Calculated properties

At the r2SCAN level, cubanite (CuFe2S3) (Pnma) shows a magnetization M of 0.00 μB per atom.
According to r2SCAN, Sr2Rh (Fm-3m) has an imaginary part of the dielectric constant due to interband transitions at 3 eV of 6.7 and an imaginary part of the dielectric constant due to interband transitions at 5 eV of 2.3.
According to r²SCAN+rVV10, La6Bi2As3Te (C2/m) has an E_f of -1.68 eV per atom.
According to r2SCAN, Ba1 Pd2 Zn2 (I4/mmm) has an average volume of barium atoms by Bader partitioning of 25.5 Å3, an average volume of palladium atoms by Bader partitioning of 24.1 Å3 and an average volume of zinc atoms by Bader partitioning of 16.1 Å3.
According to HSE06, LaAmO4 (R-3m) has a calculated band gap Eg of 0.00 eV.
According to r2SCAN, EuRhO3 (Pnma) has a main component Vzz of the EFG tensor at Rh of 2.17 ×10²¹ V/m² and a Rh quadrupolar asymmetry parameter ηQ of 0.43.
According to r2SCAN, Co1 Ir5 Nb2 (Amm2) has a maximum spin moment within an atomic sphere of 1.60 μ_B.
At the r2SCAN level, Pd1 Se1 (R3m) shows a 4d-projected local density of states at the Fermi level per eV per palladium atom of 0.36 and a 4p-projected local density of states at the Fermi level per eV per selenium atom of 0.43.